Computed values

BaSrAl2F10 [C2] / DFT (PBEsol) / me*: 0.54 m₀
Li4CdN2 [C2/m, monoclinic], +2.4% biaxial strain in the (0001) plane, other dimensions held / HSE06 hybrid DFT (remark: doubtful) / me*: 0.57 m₀
magnesium chloride, 2D sheet / r2SCAN meta-GGA / me*: 0.40 m₀
Cs2NaAlI6 [P-3m1, trigonal] / r2SCAN meta-GGA / me*: 0.54 m₀
RaBi2O6 [P-31m, trigonal] / DFT (PBEsol) / me*: 0.38 m₀
Pd3Nb2S8 [P-3m1, trigonal] / HSE06+D3(BJ) / me*: 1.45 m₀
Sb4TeSe3Cl4 [P3m1, trigonal] / HSE06+D3 / me*: 0.27 m₀
Ga5Al2Sb7 [I-4m2] / r2SCAN meta-GGA / me*: 0.05 m₀
indium(III) telluride [I4_1md, tetragonal] / vdW-DF2 / me*: 0.15 m₀; vs experiment: In2Te3 (α, cubic, F-43m): electron mass 0.7 m_e
Ag2CrGaO4 [C2/m, monoclinic] / DFT (PBEsol) / me*: 0.67 m₀
SrMg3SnN4 [Cm, monoclinic] / DFT (PBEsol) / me*: 0.17 m₀
BaSrCa2Se8 [P422] / PBEsol+D3(BJ) / me*: 0.39 m₀
CaMgC2N4 [R-3m, rhombohedral] / DFT (PBEsol) / me*: 0.82 m₀
MgGeAs2 [I-42d], +2.4% biaxial strain in the (100) plane / TASK / me*: 0.17 m₀
Cu4ZrS4 [I-42m] / DFT (PBEsol) (remark: doubtful) / me*: 0.53 m₀
SnAu2Cl8 [P-1, triclinic] / r2SCAN+D3(BJ) / me*: 1.02 m₀